Computed values

crystal, symmetry, system, theory, remark, result
nickel hafnium arsenide Ni₂HfAs₂, P-3m1, -, PET-OMat-S (machine-learned potential), -, bulk modulus B_0 138 GPa
CaPbF6, Fm-3m, at 2 GPa, HISS, -, "calculated direct gap E_g,dir 7.317 eV"
Y₃Si₂N₃O₄, I-4m2, in the La₃Si₂N₃O₄ lattice, r²SCAN, -, calculated band gap 1.60 eV
Nb-Co-Ga compound NbCoGa₂, P4/mmm, -1% [100] uniaxial strain, r²SCAN, -, net magnetization 0.15 μB per atom
Rb2PbCd2Te4, C2/m, on the lattice of Rb2PbCd2Se4, DFT-LDA, -, "calculated direct gap E_g,dir 1.109 eV"
Ca-Ni-Cu compound CaNiCu, Imma, -, r2SCAN+rVV10, doubtful: it includes the strain energy of another functional's geometry, E_form -0.10 eV per atom
Ca₅S₄Se, I4/mmm, -, GGA-PBEsol, without LO-TO splitting, highest-frequency Γ mode without LO–TO splitting 304 1/cm
Ca₂ZnCd₃Ga₂Al₂, C2, -, r2SCAN+D4, -, atomic volume 21.2 Å³/atom
K2CsI2Br, Immm, -, GGA-PBEsol, without LO-TO splitting, highest-frequency Γ mode without LO–TO splitting 108 1/cm
Cs2HgSnSe4, I-4, -, DFT-LDA, -, E_form -0.74 eV per atom
LaPbSbO6, P312, -, BLYP, -, atomic volume 15.9 Å³/atom
GeSi₂, Imma, -1% [010] uniaxial strain, Tersoff (force field), -, atomic volume 20.7 Å³/atom